Computed values

α-germanium, S–C complex (S_Ge–C_Ge), at the measured lattice, charge +1, C3v symmetry, atom: the defect's S, with 3 Ge as neighbours; DFT (r2SCAN); highest single-atom vibrational wavenumber with all other atoms frozen 251 1/cm; single-atom vibrational frequency along the axis of intermediate stiffness with all other atoms frozen 251 1/cm; Einstein wavenumber along the softest principal axis (all other atoms fixed) 194 1/cm
amorphous mixed oxide of indium, gallium and zinc in the atomic proportions 1:4:1, O atom (of a hydroxyl; neighbours Zn at 1.96 Å (which has 4 O), Ga at 2.12 Å (5 O), In at 2.52 Å (6 O); H at 0.961 Å; 0.96 Å from the defect) at interstitial H (charge -1; as a hydroxyl; nearest metals Ga at 2.4 Å, Zn at 2.4 Å, Ga at 2.5 Å, Ga at 2.5 Å and In at 2.8 Å); LAK on r2SCAN geometries (remark: such values missed their lab check; a learned potential made the glass; metals trap two of the electrons, and in HSE06 such forms are almost never as stable as charge +1); nuclear quadrupole coupling constant C_Q of ¹⁷O -6.89 MHz; asymmetry parameter of the nuclear quadrupole interaction 0.75